Q: What does HSEsol give for an ultrathin sheet of InSbSSe2 (P3m1) (2L)?
A: The theoretical bandgap energy is 0.7 eV.

Q: What does SCAN+rVV10 give for a (001)-oriented surface of RbTlAu2I4 (I222) (8.7 Å thin film) (remark: doubtful: it includes the strain energy of another functional's geometry)?
A: The γ_surf is 0.2 J m⁻².

Q: What does DFT-r2SCAN give for a neutral C vacancy (next to 6 Nb) in Nb3CrAl2C2 (P3m1) (32-atom cell)?
A: The average outward breathing displacement of the defect's nearest neighbours is 0.012 Å and the maximum host-atom displacement is 0.033 Å.

Task: estimate the SOGGA result for MnPt12In3 (P4/mmm).
Answer: density of states N(E) averaged over approximately E_F ± 0.4 eV 0.702 states/eV per atom, spin polarization near E_F 14.51 % and highest spin magnetic moment among all atomic sites 3.604 μB

Task: estimate the DFT-HSE06 result for Ti3Cu3S8 (R-3m).
Answer: volume per atom 18 Å3/atom

Task: estimate the DFT-HSE06 result for a (11-20)-oriented surface of KLuO2 (P63/mmc) (5.0 Å thin film).
Answer: E_vac − E_VBM 3.8 eV

Task: estimate the r2SCAN+SOC result for a (001)-oriented surface of Ta2W (I4/mmm) (19.5 Å thin film).
Answer: E_vac − E_F 4.0 eV

Task: estimate the r2SCAN+D3(BJ) result for the (110) surface of Lu2Ge2O7 (C2/m) (5.4 Å film).
Answer: γ_surf 1.3 J m⁻²

Q: What does LAK give for a (001)-oriented surface of NaCdSbS3 (C2/c) (16.5 Å thin film)?
A: The electron affinity χ is 2.6 eV.

Task: estimate the DFT-r2SCAN result for a (110)-oriented surface of Pd3Te2 (Cmcm) (14.8 Å thin film).
Answer: E_vac − E_F 4.7 eV

Task: estimate the DFT-r2SCAN result for Ir4Co3Ru2 (Imm2) (remark: doubtful: it includes the strain energy of another functional's geometry).
Answer: alloy formation enthalpy from the I4/mmm parent compounds Ir4Co5 and Ir4Ru5 147.4 meV/atom

Task: estimate the EV93 result for Co3Si (I4/mmm).
Answer: net magnetization 0.7 μB per atom